Computed values

NbMoW12Al2 in C2/m was studied in MS-B86bl (remark: doubtful: it includes the strain energy of another functional's geometry), where its mixing enthalpy with respect to R-3m MoW6Al and R-3m NbW6Al equals -0.301 meV per atom.